According to r2SCAN, barium indium germanide (Ba5In2Ge) (space group I4/mcm) has a μ_0M_s of 0.058 T and a spin polarization P at the Fermi energy of 56 %. According to HSE06, aramayoite (Ag3BiSb2S6) has a calculated Eg^dir of 1.97 eV, a calculated SOC-corrected band gap of 1.55 eV and a calculated min. direct gap (incl. SOC) of 1.58 eV. At the r2SCAN with spin–orbit coupling level, tungsten oxide (WO3) (space group P212121) shows a valence-band spin splitting of 1 meV, a spin splitting of the conduction band of 130 meV and a conduction-band spin-splitting coefficient α of 0.47 eV Å. At the r2SCAN+rVV10 shifted to the HSE06 gap level, ordered InAs0.75P0.25 (space group Pmm2) shows a refractive index for 589 nm light polarised parallel to the a-axis of 3.73, a refractive index nb at 589 nm of 3.73 and an index of refraction for c-polarized light (589 nm) of 3.72. At the r2SCAN shifted to the HSE06 gap level, lithium neptunium sulfide (LiNpS2) (space group I41/amd) shows an ordinary refractive index at 589 nm of 1.98 and an index of refraction for c-polarized light (589 nm) of 2.68. According to r2SCAN+rVV10, cesium potassium uranium selenide (Cs2KUSe4) (space group P2/m) has a VBM-referenced center of mass of the occupied U 5f partial DOS of -0.72 eV, a number of 4p electrons per selenium atom in filled states of 4.7 and a VBM-referenced center of mass of the occupied Se 4p partial DOS of -1.43 eV. At the r2SCAN+rVV10 level, RbSnSe2S (space group P-1) shows an energy separation between the two highest valence bands of 0.50 eV. At the r2SCAN+rVV10 level, K2ThSnTe4 (space group P2/m) shows a density-of-states mass of conduction electrons of 1.3 m_0, a Nc at room temperature of 3.9e+19 per cm³, an energy difference between the first and second conduction bands of 0.64 eV, a hole effective mass mh* of 0.79 m_0, a hole DOS effective mass of 1.3 m_0 and a NV (300 K) of 3.6e+19 per cm³.